DFT results

With r2SCAN+rVV10, we obtain for an O atom (bonded to P, and to Ru of the surface) of intact adsorbed BuPO3H2 on bare Ru(0001) (coverage 0.63 per nm²) a bond length O-P of 1.50 Å, a bond length O-Ru (to the surface) of 2.14 Å and a height above the adsorbate-free surface's top heavy atom of 2.1 Å.